HSE06 ΔSCF on r²SCAN geometries predicts that a silver–sulfur defect pair (Ag_Zn–S_O) in zincite (zinc oxide) (charge -1, atom: Ag with 3 O at 2.27 to 2.29 Å, 1 S at 2.45 Å and 2 Zn at 2.86 to 2.87 Å, part of the defect) (remark: such values missed their lab check, which had only other elements) has an Ag 3d core-level binding energy shift relative to substitutional Ag on the Zn site in charge state -1 of 0.34 eV.